Calculated properties

Q: What does DFT (PBEsol) give for wurtzite-structure GaN with 25% of its cation sites occupied by Sc ((0001) layer biaxially strained by -2%, one Ga36Sc12N48 quasirandom cell, no configurational averaging) (remark: not checked against measurements)?
A: The electromechanical coupling factor kt² is 2.5 %.